[r2SCAN meta-GGA] Ge7C (Imm2, no. 44), neutral Ge vacancy (site 1 of 7), in the germanium-rich limit, using a cell of 32 atoms (remark: doubtful): energy of formation = 2.23 eV